Simulation summary

Task: estimate the PET-MAD-S 1.6 (machine-learned potential) result for a neutral gallium-on-indium antisite (site 2 of 2) in In2GaAs3 in P3m1 (24-site supercell, all Δμ = 0 relative to the elemental phases).
Answer: formation energy -0.1 eV

Q: What does PBE give for the (010) PdNiSi2 surface in P21/m (5.1 Å thick layer)?
A: The work function is 4.5 eV.